First-principles data

crystal & space group & method & remark & result & measured \\
\hline
LiSr$_{2}$NiO$_{4}$ & I4/mmm & r2SCAN+U & the crystal is unstable & decomposition energy per O$_{2}$ released 0.47 eV per molecule & - \\
Li$_{2}$CuGeO$_{4}$ & P4/nmm & r²SCAN & - & volumetric mass density 3.83 g/cm^3; cohesive energy (E$_{coh}$) 4.45 eV atom⁻¹ & - \\
CaThTe2 & P63/mmc & HSEsol & - & cell volume per atom 30.4 A^3/atom & - \\
AlP & Pm-3n & r²SCAN & - & volumetric mass density 1.90 g/cm^3; formation energy ΔE$_{cp}$ relative to the most competing phases 204 meV/atom; cohesive energy (E$_{coh}$) 4.03 eV atom⁻¹ & AlP (cubic, F-43m): density = 2.4 g/cm³ (300 K); AlP (zincblende, F-43m): cohesive energy = 4.2 eV per atom \\